DFT results

Crystal & Symmetry & System & Theory & Remark & Result \\
\hline
RbBiIn2I6 & R3, no. 146 & - & HISS & without LO-TO splitting & highest phonon wavenumber at q = 0 (without LO–TO splitting) 111 cm⁻¹ \\
Sr4Au4As3P & Imm2, no. 44 & biaxial ε∥ = -1.5%, (001) plane & DFT-PBEsol & - & volume 24.3 Å^3/atom \\
Ge5SSeTe3 & Cm & -2% biaxial strain in the (001) plane & hybrid DFT (HSE06) & - & distance from tellurium to the furthest atom in its first coordination sphere 3.210 Å; εzz (z normal to the (001) plane) 1.709 % \\
TiPd7 & Fm-3m, no. 225 & biaxial ε∥ = +1.5%, (001) plane & EAM (force field) & - & softest optical mode frequency at q = 0 (negative if unstable) 65.42 cm⁻¹ \\
In2Ga3As4Sb & R3m, no. 160 & biaxial ε∥ = +2%, (0001) plane & DFT (r2SCAN) & - & lattice parameter a 4.276 Å; unit-cell edge length c 51.31 Å; mass density 5.274 g/cm3; mean distance to the closest neighbouring atom 2.553 Å; shortest bond length from Sb to its first coordination sphere 2.655 Å; distance from antimony to the furthest atom in its first coordination sphere 2.741 Å \\
ZnSbS3 & C2/m, no. 12 & - & optB86b-vdW & doubtful: the gap is so narrow that the bands may be inverted & conduction-band effective mass 0.56 m_e \\
V6RuCo & Pm-3, no. 200 & - & DFT-PBEsol & without LO-TO splitting & highest phonon wavenumber at q = 0 (without LO–TO splitting) 359 cm⁻¹ \\
AlGa3P2Sb2 & Pm, no. 6 & - & DFT (LDA) & - & computed band gap 0.20 eV \\